compound  symmetry  theory  remark  energy of mixing from Ti2WSi2 and Zr2WSi2 in the P4/mbm structure [meV/atom]
Zr3TiW2Si4  Amm2, No. 38  r²SCAN+rVV10  doubtful: it includes the strain energy of another functional's geometry  19.86